Compound  Space group  System  Functional  Result
Ni3AgSn2Sb  Cm  -  DFT-LDA  N(E) within ~0.2 eV of EF 0.487 states/eV per atom
HfTaS₂Se₂  P2/m  sheet, 1-layer  DFT-LDA  N(E) within ~0.2 eV of EF 0.369 states/eV per atom
La-Rh-Sn compound LaRhSn₂  Cmcm  (001) facet, 9.2 Å thick film  rev-vdW-DF2  N(E) within ~0.2 eV of EF 0.705 states/eV per atom
Au-Cu compound Au₂Cu₃  I4/mmm  (110) facet, 8.6 Å thick film  AM05  N(E) within ~0.2 eV of EF 0.303 states/eV per atom
Ba-Ca-Ag-Zn compound BaCaAg₂Zn₂  P-3m1  -  DFT-LDA  N(E) within ~0.2 eV of EF 0.618 states/eV per atom
La4GeP2  Cmcm  (010) surface, 13.7 Å film  HSE06 hybrid DFT  N(E) within ~0.2 eV of EF 0.429 states/eV per atom
titanium chromium arsenide (TiCrAs)  P-62m  (10-10) facet, 22.7 Å thick film  DFT (PBEsol)  N(E) within ~0.2 eV of EF 0.639 states/eV per atom; spin polarization ratio near the Fermi energy -13.22 %; maximum local spin moment 2.146 μ_B
niobium selenide (Nb₅Se₂)  I4/mmm  -  r2SCAN meta-GGA  N(E) within ~0.2 eV of EF 0.712 states/eV per atom
Au-Ag compound Au₂Ag₃  -  (0001) film, ~12 Å thick ({111} of the parent cubic lattice)  TASK  N(E) within ~0.2 eV of EF 0.245 states/eV per atom
Zr2ZnN  Cmcm  (001) surface, 4.4 Å film  HSE06 hybrid DFT  N(E) within ~0.2 eV of EF 0.418 states/eV per atom
Hf-Nb-Al compound Hf₂NbAl  Cmcm  (010) facet, 14.8 Å thick film  r²SCAN+SOC  N(E) within ~0.2 eV of EF 1.049 states/eV per atom
ScHfAg  -  (001) film, about 12 Å thick ({001} on the underlying tetragonal axes), with Li for the outermost Sc  DFT-LDA  N(E) within ~0.2 eV of EF 0.966 states/eV per atom